Simulation summary

| Compound | System | Functional | Remark | Core-level Zn 2p3/2 binding energy (from the vacuum level of the adsorbate-free surface, calibrated to one measured line) [eV] |
|---|---|---|---|---|
| unfunctionalized (10-10) face of ZnO in the wurtzite structure | surface Zn atom (bonded to 3 O, and to Si of the adsorbate; 0.3 Å above the adsorbate-free surface's top heavy atom) beside the adsorbed product of the step SiCl3* → SiCl2* + Cl* (earlier: Si2Cl6 dissociates at its bond to SiCl3; SiCl3 = trichlorosilyl), coverage 0.75 per nm² | PBEsol ΔSCF on r2SCAN+rVV10 geometries | its lab check passed, but had no case like this; its calibration, in a metal, may not carry over; the product may have lower forms | 1026.54 |